Compound, Symmetry, System, Theory, Remark, Result
"tetragonal (P42/nmc) phase of ZrO2 doped with In on 6.25% of cation sites, with 1.56% of the O sites vacant for charge compensation", -, "film constrained in plane to the (001) net of the polar phase, biaxially strained by -2%, own lowest-energy orientation, alloy modeled by one Zr30In2O63 SQS", DFT (r2SCAN), not checked against measurements, mean electronic dielectric constant 5.05
a-SiO2 with an OH site density of 4.1 sites/nm², -, "reaction C2H2N3* + H2 → triazole + H* at a full inhibitor layer of 1,2,4-triazole (bound by triazole + OH* → C2H2N3* + H2O; 3.4 per nm²), 1.45 nm² supercell", HSE06-D3(BJ)//r²SCAN+rVV10, r2SCAN+rVV10 missed its lab check on layers' densities and losses; one patch of a glass that a learned potential made; the slab has a lower form, reaction barrier from the adsorbed state 1.36 eV; ETS − E(separated reactants) 1.23 eV; reaction energy from the separated reactants to the adsorbed products -0.12 eV; E(separated products) − E(separated reactants) 0.60 eV; desorption energy E_des of the gas-phase product 0.73 eV
reaction AlH3(N(CH3)3)(g) + MoO2I2(g) → Mo(s) + 1/2 AlI3(g) + 1/2 AlI(g) + HCN(g) + 2 CO(g) + 11/2 H2(g), -, -, ωB97M(2) with measured sublimation enthalpies, the same calculation in ωB97M-V missed its lab check, ΔHr at 298 K 3.45 eV
amorphous-phase InGaZnO4, -, "In atom (bonded to 5 O; 3.52 Å from the defect) at interstitial H (charge -1; as H on metal; nearest metals Ga at 1.6 Å, Zn at 1.8 Å, Ga at 2.9 Å, In at 3.0 Å and Ga at 3.2 Å)", LAK on r²SCAN geometries, "such values missed their lab check, which had only other elements; a learned potential made the glass; usually not the lowest form at this charge", C_Q(¹¹⁵In) 129 MHz
amorphous ternary oxide containing indium and zinc in a mole ratio of 1 to 2, -, "Zn atom (bonded to 4 O at 1.96 to 1.99 Å) (the higher in coupling of 2 such), quenched, defect-free, sample ID 1", DFT (r2SCAN), such values missed their lab check; a learned potential made the glass, zinc-67 quadrupolar coupling C_Q 18.1 MHz; EFG asymmetry parameter η 0.79
CCCCC* → CCC* + C2* reaction on nickel-terminated δ-Ni2Si(100) (axes b < a < c), -, -, r²SCAN+rVV10//rev-vdW-DF2, the same calculation in rev-vdW-DF2 missed its lab check; the surface itself rearranges, activation energy (Ea) relative to the adsorbed reactant state 1.52 eV
"lone gallium adatom on suspended monolayer 1H-WS2 with one W and three of its coordinating S atoms missing, cut from the upper surface", -, -, r²SCAN+rVV10, this method missed its lab check, "binding energy at the most stable site, relative to the free atom (positive = bound) 3.07 eV; energy at the penetration transition state, referenced to the free atom -2.18 eV; relative energy of the deepest site (zero: Ga atom in its bulk) -0.04 eV; transition-state energy of through-layer migration, bulk gallium as reference 0.85 eV; lowest-energy-site energy with respect to an adatom on the pristine monolayer -2.10 eV; relative energy of the pass-through transition state (zero: adatom on pristine sheet) -1.22 eV"
α-AlF3(01-12) with one added AlF3 unit, -, "ligand transfer F* + SiHCl(CH3)2 → H* + SiFCl(CH3)2, which hands H to the added Al atom (originally bonded to 5 F), 1.92 nm² cell", RPBE//r²SCAN+rVV10, r2SCAN+rVV10 missed its lab check on barriers; a lower path may exist; the barrier may be largely the molecule's release from another site, "energy barrier from the adsorbed state 1.33 eV; transition-state energy vs. reactants at infinite separation 1.37 eV; activation energy of the reverse reaction, measured from the adsorbed products 1.37 eV; maximum energy climb along the path through desorption, from any state to a later one 1.37 eV"
vitreous HfSiO4, -, "reaction Hf-O + H2O → Hf-OH + H-O of one molecule with one Hf-O bond, attack at the Hf of one HfO6 unit, on a typical 2.24 Å bond whose leaving O is linked to 1 Si and 2 Hf at 104° and 127° to it", r²SCAN+rVV10, a learned potential made the glass; other bonds change too, ZPE(pre-reaction complex) − ZPE(free molecule) − ZPE(empty glass) 0.11 eV
reaction RuO(tmm)* → RuO* + tmm* on Ru(10-15), -, tmm: trimethylenemethane, r²SCAN+rVV10//rev-vdW-DF2, the same calculation in rev-vdW-DF2 missed its lab check, activation energy (Ea) relative to the adsorbed reactant state 0.73 eV
"substitutional hydrogen on an oxygen site, H_O, in amorphous indium gallium zinc oxide (In:Ga:Zn = 2:3:1)", -, "charge: +1, H–Ga bond: 1.60 Å, H–In bond: 2.31 Å, nearest O to H: 2.58 Å", DFT (r2SCAN), a learned potential made the glass; this method's wavenumbers just missed their lab check, highest harmonic vibrational frequency of H 1708 cm⁻¹; net atomic charge of H from Bader analysis -0.46 e
orthorhombic IrSi, #62, "freestanding 0.42-nm-thick (101)-oriented thin film, [10-1] transport at 300 K, 6 atomic layers, two Ir-terminated surfaces with an as-cut outer Ir–Si interlayer distance of 0.21 Å", DFT (r2SCAN), not checked against measurements; partly reconstructed from the ideal cut, width-normalized ballistic conductance 2.17 G₀/nm; ballistic conductance per unit cross-sectional area 0.404 ×10¹⁵ S/m²; ballistic conductance per area normalized to the bulk value 1.56; conductivity relative to bulk at the same constant relaxation time 2.20
bare TiN(100), -, "C atom (bonded to 2 H, C and I) of intact adsorbed EtI, coverage 0.86 per nm²", r²SCAN ΔSCF on r²SCAN+rVV10 geometries, not checked against measurements, "core-level C 1s binding-energy shift (relative to C bonded to 2 H, C and I in gaseous EtI, after adding the adsorbate-free surface's work function) -3.80 eV; initial-state part of the C 1s shift (relative to C bonded to 2 H, C and I in gaseous EtI, after adding the adsorbate-free surface's work function) 0.20 eV; final-state (screening) part of the C 1s shift (relative to C bonded to 2 H, C and I in gaseous EtI, after adding the adsorbate-free surface's work function) -4.00 eV"
"hydroxylated MgO(111), with 13.1 bridging OH per nm², after adsorbing 1.1 HF per nm²", -, 0.92 nm² cell, RPBE//r²SCAN+rVV10, "a rebuilt layer, which a real surface needn't reach", ΔE_vac vs. the unmodified surface (referenced to the potential deep in the slab) 0.45 eV
"Y–Cd pair (neutral atoms, isolated)", -, "b = 0 trajectory on the lowest electronic state found, as a function of relative translational energy", scalar-relativistic PBE0, not checked against measurements, internuclear separation at closest approach for E = 1 eV 2.429 angstrom; internuclear separation at closest approach for E = 3 eV 2.150 angstrom; internuclear separation at closest approach for E = 10 eV 1.810 angstrom; internuclear separation at closest approach for E = 30 eV 1.498 angstrom; internuclear separation at closest approach for E = 100 eV 1.180 angstrom; internuclear separation at closest approach for E = 300 eV 0.927 angstrom
gaseous Hf(OtBu)4⁺, -, "doublet, cation of: tetrakis(tert-butoxo)hafnium", ωB97X-D3(BJ), -, shortest centre–ligand Hf–O bond distance 1.889 angstrom; longest center-to-ligand Hf–O distance 2.183 angstrom; smallest ∠(O–Hf–O) 104 degrees; max. bond angle O-Hf-O 113 degrees
gas-phase reaction InMe2(SMe) → InMe2 + SMe, -, -, PBE0-D3(BJ), -, In-S bond distance to the departing ligand in the reactant complex 2.401 angstrom; total Wiberg-Mayer bond order to the leaving ligand 1.01; compliance-based force constant of the bond that breaks 168 N/m; total Bader charge of the departing ligand in the reactant complex -0.49 e; vertical electronic dissociation energy (unrelaxed fragments) 318 kJ mol⁻¹
wurtzite Al0.75Sc0.25N with 4.17% Mg and 4.17% Zr on the cation sublattice, -, "fully relaxed, single Al32Sc12Zr2Mg2N48 SQS", DFT (LDA), -, basal-plane static dielectric constant at fixed strain 9.78; static dielectric tensor component ε33 at fixed strain 13.63
OH/Si(111) at 1 ML coverage (one OH on every topmost Si), -, "etch step (*Si)3Si(OH) + HCl(g) → (*Si)3SiCl + H2O(g) (HCl replacing OH), 1.15 nm² surface cell", transition-state theory on RPBE//r²SCAN+rVV10, r2SCAN+rVV10 missed its lab check on barriers; a higher saddle may lie on the way; a lower path may exist; the saddle covers only a later part of the step, log base 10 of the number of barrier crossings per second per open site from the gas at 25 °C and 1 Torr -13.9; log base 10 of the number of barrier crossings per second per open site from the gas at 250 °C and 1 Torr -7.2; log base 10 of the number of barrier crossings per second per open site from the gas at 600 °C and 1 Torr -3.5
"hydroxylated α-Al2O3(0001), with 15.3 bridging OH per nm²", -, "O atom (in C10H14IrO4; bonded to C and Ir; O-C 1.28 Å, O-Ir 1.99 Å; one of 2 alike) of the adsorbed product of the step O-H* + Ir(acac)3 → O-Ir(acac)2* + Hacac, coverage 0.73 per nm²", r²SCAN on r²SCAN+rVV10 geometries, the product may have lower forms, ground-state QTAIM charge of O -1.10 e; atoms-in-molecules (AIM) charge on O with the core vacancy present and its charge counted -0.69 e; gain in QTAIM electron population of the adsorbate due to the core hole (exaggerates the charge transfer) 0.23; range (max − min) of O 1s shifts over like atoms in the initial-state approximation 0.15 eV
a-Si3N4 with 4.3 NH2/nm² and 4.3 NH/nm², -, "1,3-dimethylimidazol-2-ylidene adsorbed, 1.16 nm² supercell", r²SCAN+rVV10, one patch of a glass that a learned potential made; the slab has a lower form, "change in the cell's dipole moment on adsorption (positive if its positive end points outward) 0.20 e Å; zero-point energy correction to the adsorption energy 0.03 eV; adsorption entropy ΔS_ads at 250 °C and 1 bar, harmonic approximation -157 J/(mol K)"
second transition state in the aqueous cleavage of the B-O bond of B(OH)2-OSi(OH)3 (a cluster model of borosilicate glass) by OH⁻ with N(CH3)4⁺, -, "3 further explicit waters, etchant at 1 mol/L, its parts already together, associative path; at this point: B-O breaks", ωB97M-V/SMD//B3LYP-D4, -, Wiberg bond index (WBI) for the B-O bond to the departing group 0.24; IAO net charge q(B) of the central atom 0.91 e; IAO partial charge of the leaving oxygen atom -1.00 e
"aqueous-phase reaction SiH2(OH)-Si(SiH3)(GeH3)2 + H2O (Si–Si cleavage, SiGe cluster model)", -, "direct pathway with no adduct intermediate, in pure water, 3 extra water molecules treated explicitly", r²SCAN-D4/SMD//B3LYP-D4, this method missed its lab check; the change with temperature is unreliable, log10 of the Eyring rate constant per bond (s⁻¹) in pure water at 80 °C 0.7; log10 of the Eyring rate constant per bond (s⁻¹) in pure water at 160 °C 1.2
Cu(111) (clean), -, "band of the twist of CH2 bonded to C and S (mixed with the rock of CH3 bonded to C; the higher in wavenumber of 2 such; one mode per cell) at the reacting site after the step EtSH → SEt* + H* (EtSH dissociates at a bond to H), cell area 0.9 nm²", rev-vdW-DF2, not checked against measurements; the product may have lower forms, IR intensity per cell with the field normal to the surface 0.0 km/mol
NiAl, Pm-3m, "free-standing 0.46 nm diameter [100] nanowire, 4 atoms per repeat, as Al2Ni2, 300 K, current along the wire", RPBE on rescaled r²SCAN geometries, "not checked against measurements; the relaxation wasn't fully converged; its moments gain little, and may vanish with more k-points", ballistic conductance Gb with EF shifted by -0.2 eV 2.27 G₀; ballistic conductance Gb with EF shifted by -0.1 eV 3.24 G₀; ballistic conductance Gb with EF shifted by +0.1 eV 4.70 G₀; ballistic conductance Gb with EF shifted by +0.2 eV 4.88 G₀
gaseous BHI2, -, 10 Pa in 100 Pa N2, unimolecular rate theory on PBE0-D3(BJ), the same calculation in ωB97M-V missed its lab check on main-group rates, "log10 of the total first-order rate constant for one-step unimolecular decomposition, in s⁻¹, at 100 °C -34.8; log10 of the total first-order rate constant for one-step unimolecular decomposition, in s⁻¹, at 200 °C -25.0; log10 of the total first-order rate constant for one-step unimolecular decomposition, in s⁻¹, at 300 °C -18.6; log10 of the total first-order rate constant for one-step unimolecular decomposition, in s⁻¹, at 400 °C -14.2"
gas-phase ion-pair formation e⁻ + ZrCl2(NEtMe) → ZrCl(NEtMe)⁺ (rearranged) + Cl⁻ + e⁻, -, -, r²SCAN-D4//ωB97X-D3(BJ), not checked against measurements, 0 K thermochemical threshold energy 7.66 eV
diamond-cubic Ge, -, "interstitial manganese atom, net spin moment: 5 μB for charge +2, 4 μB for charge +1", DD-r²SCAN, "the carrier changes its orbital on the way; from an extrapolated curve; such barriers missed their lab check, and real ones can be far lower", classical electron capture barrier at charge +2 from the configuration coordinate diagram 0.27 eV
conversion of adsorbed RhCl(CO)2 and adsorbed AlI2 into adsorbed Rh(CO)2 and adsorbed AlClI2 on Al/Rh-terminated RhAl(110), -, -, harmonic transition-state theory on RPBE//rev-vdW-DF2, "a pose with a barely broken bond is lower; close to its periodic image, so may depend on the cell's size", "log10(kf/s⁻¹) at 200 °C, per site at unit coverages 8.7; log10(kf/s⁻¹) at 300 °C, per site at unit coverages 9.5; log10(kf/s⁻¹) at 400 °C, per site at unit coverages 10.1; log10 of the reverse rate constant in s⁻¹ at 300 °C, per site at unit coverages 2.6"
gaseous HfCl(OH), -, name: chloro(hydroxo)hafnium, ωB97M-V//ωB97X-D3(BJ), the spin-orbit correction may lower a closed shell slightly too much, 2S+1 (ground state) 1
cyclo-C(CF3)CHC(CF3)OSiHO adsorption structure on Ir(211), -, -, rev-vdW-DF2, -, shortest C–Ir bond length between adsorbate and surface 2.10 angstrom; shortest Si–Ir bond length between adsorbate and surface 2.35 angstrom; longest intra-adsorbate F-C bond length 1.37 angstrom; longest C–C bond in the adsorbed species 1.53 angstrom; d(C–O) in the adsorbate 1.39 angstrom; d(O–Si) in the adsorbate 1.70 angstrom
gaseous ZnMe(SiMe3), -, name: methyl(trimethylsilyl)zinc, ωB97M-V//ωB97X-D3(BJ), the ion is at best metastable, "Zn 4s component of the MO hosting the attached electron after geometry relaxation of the anion 24 %; Si 3p component of the MO hosting the attached electron after geometry relaxation of the anion 11 %; C 2p component of the MO hosting the attached electron after geometry relaxation of the anion 6 %; Si 3s component of the MO hosting the attached electron after geometry relaxation of the anion 5 %; weight of the relaxed anion's excess-electron orbital outside the span of the occupied free-atom shells 49 %; r_rms (added-electron orbital, anion at its optimized geometry) 2.9 angstrom"